DFT results

With r2SCAN+rVV10 with HSE06 band edges, we obtain for Fd-3m TiW(111) [bcc (111)] on Fm-3m Li3Sb(111) (remark: this method failed a lab check: a barrier's change between two metals on one substrate) an electron barrier of 1.04 eV and a hole barrier of -0.0130 eV.
With r2SCAN+rVV10 with HSE06 band edges, we obtain for a scandium diboride (0001)/hexagonal cadmium sulfide (0001)A Schottky contact (remark: this method failed a lab check: a barrier's change between two metals on one substrate) an electron barrier of -0.00333 eV and a hole barrier of 2.19 eV.
With r2SCAN, we obtain for Lu3Si5 on Si(001) an interface energy of 0.831 J/m².
With r2SCAN+rVV10 with HSE06 band edges, we obtain for antimony trisulfide (100) with a zinc oxide (11-20) overlayer a valence offset (film less substrate) of -1.37 eV and a conduction offset (film less substrate) of -0.632 eV.
Calculations on an indium monoselenide (0001) (P-6m2)/barium aluminate (0001) junction with r2SCAN+rVV10 yield a work of separation of 0.335 J/m², a shortest distance across of 2.89 Å and an interface dipole of -0.421 eV.
With r2SCAN, we obtain for orthorhombic Al1 Ni1 Ta1 (space group Cmcm) a formation energy of -0.49 eV per atom.
With r2SCAN+rVV10, we obtain for a lithium chloride (100)/CaMg2As2 (0001) junction a work of separation of 0.487 J/m², a shortest distance across of 2.56 Å and an interface dipole of -0.253 eV.
With HSE06 with r2SCAN's spin-orbit shift, we obtain for PtSeTe on WSe2 a theoretical lower sheet's gap of 1.72 eV and a theoretical upper sheet's gap of 1.13 eV.